DFT results

[r2SCAN] ZnO, Na_Zn-S_O, charge-state-specific ground-state geometry (remark: the pair may not be bound; not checked against measurements): relaxation volume (charge -1, Fermi level at the valence band top) = 14.4 Å³, relaxation volume (charge -1, Fermi level at the conduction band bottom) = 12.8 Å³, slope of the formation energy with tensile biaxial strain in the (001) plane (charge -1, Fermi level at the valence band top) = -163 meV/%, slope of the formation energy with tensile strain under uniaxial stress along [100] (charge -1, Fermi level at the valence band top) = -43 meV/%
[r2SCAN] 4H-SiC (P63mc), C_Si-N_C, charge-state-specific ground-state geometry (remark: not checked against measurements): relaxation volume (charge -1, Fermi level at the valence band top) = -7.0 Å³, relaxation volume (charge -1, Fermi level at the conduction band bottom) = -7.4 Å³, slope of the formation energy with tensile biaxial strain in the (001) plane (charge -1, Fermi level at the valence band top) = 135 meV/%, slope of the formation energy with tensile strain under uniaxial stress along [100] (charge -1, Fermi level at the valence band top, minimum over orientations) = -9 meV/%, slope of the formation energy with tensile strain under uniaxial stress along [100] (charge -1, Fermi level at the valence band top, maximum over orientations) = 180 meV/%